| Compound | Symmetry | System | Theory | Formation energy of the defect with the Fermi level at mid-gap, under growth conditions that favour it [eV] |
|---|---|---|---|---|
| monoclinic GaAlP₂ | #8 | substitutional magnesium on the aluminum site | the study of a defect (r²SCAN, against HSE06's band edges) | 0.36 |